## α-quartz silicon dioxide (P3$_{2}$21, no. 154), complex of tin on the silicon site and the copper interstitial (Sn$_{Si}$–Cu$_{i}$), charge +2, spin 1/2, about C1 symmetry, nucleus: Si with 4 O at 1.57 to 1.68 Å, 2.75 Å from the atom with the most spin
r2SCAN on HSE06 geometries results
spin density integrated over the atom's Voronoi cell: -0.001 electrons

## zinc-blende GaAs (F-43m), Au on Ga's site, charge 0, spin 1, about C3v symmetry, nucleus: Au with 4 As at 2.47 to 2.53 Å, part of the defect and with the most spin
DD-PBE0 on HSE06 geometries results
remark: the ground state is unsure; sensitive to the k-mesh
spin density integrated over the atom's Voronoi cell: 0.300 electrons

## elemental silicon, complex of a tellurium substitutional and a zinc substitutional (TeSi–ZnSi), charge +1, spin 1/2, about Cs symmetry, nucleus: Si with 4 Si at 2.35 to 2.36 Å, 3.79 Å from the atom with the most spin, mean of 2 alike
r2SCAN on HSE06 geometries results
remark: probably depends on the cell's size
spin density integrated over the atom's Voronoi cell: 0.018 electrons

## 4H-carborundum (P6$_{3}$mc, no. 186), complex of carbon on the silicon site and magnesium on the silicon site (CSi–MgSi), 4H polytype, charge +1, spin 3/2, on the hexagonal site of Si and the quasi-cubic site of Si, about Cs symmetry, nucleus: C with 3 C at 1.42 to 1.55 Å, part of the defect, 2.71 Å from the atom with the most spin
r2SCAN on HSE06 geometries results
spin density integrated over the atom's Voronoi cell: -0.025 electrons

## tetragonal rutile stannic oxide, bismuth on the tin site (BiSn), charge 0, spin 1/2, about D2h symmetry, nucleus: Sn with 6 O at 2.06 to 2.07 Å, 5.73 Å from the atom with the most spin, mean of 8 alike
DD-PBE0 on HSE06 geometries results
spin density integrated over the atom's Voronoi cell: 0.001 electrons

## aluminium nitride, complex of scandium on the aluminum site and zirconium on the aluminum site (ScAl–ZrAl), charge -1, spin 1, about Cs symmetry, nucleus: Zr with 5 N at 2.09 to 2.71 Å, part of the defect and with the most spin
DD-PBE0 on HSE06 geometries results
spin density integrated over the atom's Voronoi cell: 0.841 electrons

## indium(III) phosphide, indium on the phosphorus site (InP), charge +3, spin 1/2, about Cs symmetry, nucleus: In with 4 P at 2.54 to 2.61 Å, 5.8 Å from the atom with the most spin, mean of 2 alike
hybrid DFT (HSE06) results
remark: this charge is never the stable one
spin density integrated over the atom's Voronoi cell: 0.018 electrons
N$_{s}$↑ − N$_{s}$↓ in the atom's PAW sphere: 0.003 electrons
p-projected spin magnetization within the atom's PAW sphere: 0.014 electrons
d-projected spin magnetization within the atom's PAW sphere: 0.004 electrons

## zinc-blende GaP (F-43m), Si on Ga's site next to Si on Ga's site, charge +1, spin 1/2, about C2v symmetry, nucleus: Ga with 4 P at 2.34 to 2.37 Å, 3.86 Å from the atom with the most spin, mean of 2 alike
r2SCAN on HSE06 geometries results
spin density integrated over the atom's Voronoi cell: 0.043 electrons

## monoclinic hafnium dioxide (P2$_{1}$/c, no. 14), complex of sulfur on the oxygen site and tungsten on the hafnium site (SO–WHf), charge 0, spin 1, on the O site with 3 Hf at a mean 2.08 Å, about C1 symmetry, nucleus: Hf with 6 O at 2.03 to 2.34 Å and 1 S at 2.39 Å, 4.4 Å from the atom with the most spin
r2SCAN on HSE06 geometries results
spin density integrated over the atom's Voronoi cell: 0.021 electrons

## gallium(III) nitride, complex of beryllium on the gallium site and zinc on the gallium site (BeGa–ZnGa), charge -1, spin 1/2, about C1 symmetry, nucleus: Ga with 4 N at 1.95 to 1.97 Å, 4.59 Å from the atom with the most spin
r2SCAN on HSE06 geometries results
spin density integrated over the atom's Voronoi cell: 0.006 electrons

## hafnium zirconate (Pc, no. 7), complex of fluorine on the oxygen site and tungsten on the hafnium site (FO–WHf), polar orthorhombic phase, Hf and Zr in alternate (001) planes, charge +1, spin 1, on the O site with 2 Hf and 1 Zr at a mean 2.11 Å, about C1 symmetry, nucleus: W with 6 O at 2.02 to 2.22 Å and 1 F at 2.14 Å, part of the defect and with the most spin
r2SCAN on HSE06 geometries results
spin density integrated over the atom's Voronoi cell: 1.488 electrons

## germanium, complex of a boron substitutional and a sulfur substitutional (BGe–SGe), at the measured lattice, charge 0, spin 1/2, about Cs symmetry, nucleus: Ge with 3 Ge at 2.42 to 2.43 Å, with the most spin
r2SCAN on HSE06 geometries results
spin density integrated over the atom's Voronoi cell: 0.455 electrons

## beta-trisilicon tetranitride, niobium on the silicon site (NbSi), charge -1, spin 1, about Cs symmetry, nucleus: Si with 4 N at 1.67 to 1.73 Å, 3.18 Å from the atom with the most spin
hybrid DFT (HSE06) results
spin density integrated over the atom's Voronoi cell: 0.010 electrons
N$_{s}$↑ − N$_{s}$↓ in the atom's PAW sphere: 0.004 electrons
p-projected spin magnetization within the atom's PAW sphere: 0.006 electrons
d-projected spin magnetization within the atom's PAW sphere: 0.002 electrons

## hexagonal La2O3 (P-3m1), Cr on La's site, charge +1, spin 1, about C3v symmetry, nucleus: La with 7 O at 2.36 to 2.67 Å, 3.98 Å from the atom with the most spin, mean of 6 alike
hybrid DFT (HSE06) results
spin density integrated over the atom's Voronoi cell: 0.000 electrons

## rutile TiO2 (P42/mnm), Mg on Ti's site next to Mg on Ti's site, charge -1, spin 1/2, about C1 symmetry, nucleus: Mg with 6 O at 1.90 to 2.07 Å, part of the defect, 2.07 Å from the atom with the most spin
DD-PBE0 on HSE06 geometries results
remark: this charge is never the stable one
spin density integrated over the atom's Voronoi cell: -0.001 electrons

## cubic yttrium(III) oxide (Ia-3, no. 206), aluminum on the yttrium site (AlY), charge +2, spin 1, on the Y site with 6 O at a mean 2.28 Å, about C2 symmetry, nucleus: Y with 6 O at 2.22 to 2.48 Å, 2.34 Å from the atom with the most spin, mean of 2 alike
r2SCAN on HSE06 geometries results
spin density integrated over the atom's Voronoi cell: -0.007 electrons